Pd3Cu5 (Cmmm), +2.4% uniaxial strain along [001] | SCAN+rVV10 | density of states within about 0.2 eV of the Fermi level: 0.369 states/eV per atom
NaAgHgGeSSe3 (P1), (010) in-plane biaxial strain of +2%, no out-of-plane cell relaxation | r2SCAN | lowest optical phonon at the zone centre (negative if imaginary): 24.52 cm⁻¹
herzenbergite (tin monosulfide), uniaxial strain ε = -0.75% along [010] | PBEsol | lowest optical phonon at the zone centre (negative if imaginary): 38.18 cm⁻¹
Ta2ZrMoP4 (Pmm2) | PBEsol | bulk modulus: 198 GPa
Mo2Si (I4/mcm) | r2SCAN | density of states within about 0.4 eV of the Fermi level: 0.697 states/eV per atom
WMnCoGa (I4/mmm) | PBEsol | density of states within about 0.4 eV of the Fermi level: 0.819 states/eV per atom | shear modulus (Hill average): 94.19 GPa | Young's modulus (Hill average): 250.7 GPa | highest zone-centre vibration of the computed cell: 292.7 cm⁻¹ | Poisson's ratio (Hill average): 0.331 | longitudinal speed of sound in a polycrystal: 5.479 km/s
RbBe2F5 (C2), +3% [010]/[100] shear strain | HSE06+BSE | binding energy of the lowest direct exciton: 1.953 eV | energy of the lowest bright exciton: 7.660 eV | refractive index at 589 nm with excitons: 1.425 [experiment: unstrained RbBe2F5 (phase not stated): refractive index = 1.332 (mean index)]
Rb2LiAgThO4 (Cm) | MACE-MPA-0 (machine-learned potential) | bulk modulus: 33 GPa
Ca2CdH6 (Fm-3m) | r2SCAN (remark: doubtful) | mean electronic relative permittivity: 6.061 | long-wavelength refractive index (mean over directions): 2.462
HgZn3SeTe3 (R3m), pressure: 2 GPa | r2SCAN (remark: without LO-TO splitting) | highest zone-center phonon: 226 cm-1
rock-salt ZnO (Fm-3m), +1.5% uniaxial strain along [001] | HSE06 | computed band gap: 2.44 eV [experiment: unstrained ZnO (hexagonal): band gap = 3.3 eV (4 K, direct)]
Zr3C2P (P63/mmc) | PET-MAD-S 1.6 (machine-learned potential) | lowest optical phonon at the zone centre (negative if imaginary): 80.02 cm⁻¹
L12 TaRh3, uniaxial strain ε = -2.4% along [001] | r2SCAN+rVV10 | density of states within about 0.2 eV of the Fermi level: 0.480 states/eV per atom | mean Fermi velocity: 5.628 10⁵ m/s | energy relative to the unstrained cell: 8.960 meV/atom | uniaxial stress, positive in tension: -8.131 GPa
Sr2RuGa (R3m), (0001) in-plane biaxial strain of +1.5%, no out-of-plane cell relaxation | M06-SX | density of states within about 0.2 eV of the Fermi level: 0.701 states/eV per atom
Pt6SiGe3 (C2/m) | PBEsol (remark: without LO-TO splitting) | highest zone-center phonon: 270 cm-1
YTaGe (P4/nmm) | HSE06 (remark: without LO-TO splitting) | highest zone-center phonon: 213 cm-1